Calculated properties

ScInN2, (11-20) film, about 7 Å thick, with Y for the outermost Sc by RPBE → theoretical smallest direct gap 1.271 eV
rock-salt LaAs (space group Fm-3m), (001) surface, 15.3 Å film by DFT-PBEsol → density of states within about 0.2 eV of the Fermi level 0.072 states/eV per atom
tetragonal Cu4TiS4 (copper titanium sulfide) (space group I-42m), (001) face, thickness t = 15.7 Å by WC → electron affinity 4.81 eV
tetragonal Hf4TaC5 (hafnium tantalum carbide) (space group I4/m), Cl atom occupying a C lattice site (ClC) (next to 4 Hf and 2 Ta), 5% Cl substitution by DFT-r2SCAN → lattice constant a 7.309 Å, lattice constant c 4.643 Å, mean distance from the doped site to its 6 nearest neighbours 2.535 Å, change in volume per atom 2.294 %
MgZnO2 (space group P3m1) by HSE06@PBE → theoretical band gap 3.59 eV; vs experiment: Mg0.5Zn0.5O (alloy): band gap 4.5 eV (film)
rhombohedral ReAg2Cl6 (rhenium silver chloride) (space group R-3), neutral O in an interstitial position (O_i), 36-atom supercell by DFT-PBE (remark: not the ground state) → net spin moment of the cell 9.999 μB, largest spin moment on one atom 2.492 μB
In2GaAlAs4 (space group Pmm2), Sn substituting for Ga, 1 in 4 by DFT (LDA) (remark: doubtful) → substitution energy 1.13 eV
(001)-oriented C54 TiSi2 surface (space group Fddd), thickness t = 6.4 Å by DFT (LDA) → work function 4.02 eV; vs experiment: TiSi2 (Fddd): work function 4 eV